PET-MAD-S 1.6 (machine-learned potential) gives indium gallium zinc oxide (R3m) a lowest optical phonon at the zone centre (negative if imaginary) of 90.57 cm⁻¹. HSE06 hybrid DFT predicts that VIrGe (F4̄3m) has a lowest optical phonon at the zone centre (negative if imaginary) of 231.8 cm⁻¹. DFT (PBEsol) predicts that In₃AuP₄ (I4̄2m) has a lowest optical phonon at the zone centre (negative if imaginary) of 55.42 cm⁻¹. DFT (PBEsol) gives Be₃Hg₂SSe₄ (R3m) a lowest optical phonon at the zone centre (negative if imaginary) of 10.66 cm⁻¹. PET-MAD-S 1.6 (machine-learned potential) gives Be₂CdZnSe₄ (R3m) a lowest optical phonon at the zone centre (negative if imaginary) of 39.90 cm⁻¹. DFT (PBEsol) gives Cs2Li3At5 (C2/m) a lowest optical phonon at the zone centre (negative if imaginary) of 22.93 cm⁻¹. EAM (force field) predicts that PtCuAl2 (I-4m2) has a lowest optical phonon at the zone centre (negative if imaginary) of 133.5 cm⁻¹. PET-OMat-S (machine-learned potential) predicts that MgPt₃Ag₂ (P3̄m1) has a lowest optical phonon at the zone centre (negative if imaginary) of 58.15 cm⁻¹.